Calculated properties

Within MS-PBEl, hcp ruthenium metal in P6₃/mmc (+1.6% biaxial strain in the (0001) plane) is found to have a density of states within about 0.2 eV of the Fermi level of 0.775 states/eV per atom, a mean Fermi velocity of 6.831 10⁵ m/s, an energy relative to the unstrained cell of 14.20 meV/atom and a mean in-plane stress, positive in tension of 10.46 GPa. trigonal SnCd₂S₂Te in P3m1 was studied in DFT-r2SCAN, where its density of states within about 0.2 eV of the Fermi level equals 0.086 states/eV per atom. Within DFT-r2SCAN, rhombohedral bismuth in R3̄m (+0.75% uniaxial strain along [11-20]) is found to have a mean transverse strain of -0.310 %. tetragonal GaCo₄ in I4/m was studied in TM, where its net moment equals 1.2 μB per atom. orthorhombic Sn₃Ti₃Ta₂Zr in Amm2 (on the lattice of Hf2ZrTi3Sn3) was studied in DFT-PBEsol, where its elastic Debye temperature equals 225.8 K. Within DFT-PBEsol, orthorhombic TiCu₂MgTe₄ in Fmm2 is found to have a volume of 28 Å³ per atom. Within HSE06+BSE, rhombohedral PdSrH₆ in R3̄m is found to have a reflectance at 589 nm of 20.73 % and a refractive index at 589 nm of 2.671. Within rVV10, monoclinic C₂As₂F₁₂N₂Te₄ in P2₁/c (at 2 GPa) is found to have a mean electron mass of 1.20 electron masses. Within DFT-PBEsol, orthorhombic Pd₅Re in Cmmm (+1.2% biaxial strain in the (001) plane) is found to have a volume of 15 Å³ per atom. V2NiRh in Cmcm was studied in DFT-r2SCAN, where its longest distance from V to its first shell of neighbours equals 2.681 Å. trigonal AlMnCu₂O₄ in P3̄m1 was studied in DFT-r2SCAN, where its net moment equals 0.5 μB per atom. WIr2Co in Ama2 was studied in DFT-PBEsol, where its net moment equals 0.1 μB per atom.